Simulation summary

1. La3Ni8Sn4 (P63mc): DFT-PBE mean atomic volume 18.2 Å3/atom
2. ordered Si0.125Ge0.875 (I-42m): MACE-MPA-0 (machine-learned potential) mean atomic volume 22.9 Å3/atom